Computed values

tetragonal MgNbPt₂(110) slab [P4/mmm], film thickness 8.1 Å
functional: PET-OMat-S (machine-learned potential)
surface energy σ: 1.8 J/m2

orthorhombic KP [P2₁2₁2₁]
functional: r2SCAN
computed direct band gap: 1.356 eV

tetragonal TaMnPt₂(100) slab [I4/mmm], film thickness 5.8 Å
functional: r2SCAN
workfunction: 4.7 eV

Cs₂NaTiBr₆, (110) film, approx. thickness 8 Å, Cl instead of the outermost Br
functional: r2SCAN
CBM depth below vacuum: 3.7 eV

A15 Nb₃Rh, Hf dopant on a Nb site, substituted fraction x = 1/24
functional: r2SCAN
substitution energy E_sub: -0.2 eV

hexagonal Sc₂CoAl₃ [P6₃/mmc], neutral Co antisite on the Sc site, 36-atom host supercell, chemical potentials taken from the elemental phases
functional: r2SCAN
formation enthalpy: 1.6 eV

orthorhombic MgB₄ [Pnma], Fe dopant on a B site (6-fold site), substituted fraction x = 1/32
functional: PBEsol+SOC
remark: doubtful: the moment doesn't fit the electron count, so bands are partly filled on this k-mesh
computed energy of the lowest unoccupied state relative to the highest occupied state: 0.000 eV

hexagonal Ni₆InSn [P6̄m2], neutral In antisite on the Ni site (site 1 of 2), 24-atom host supercell, chemical potentials taken from the elemental phases
functional: PBEsol
formation enthalpy: 0.9 eV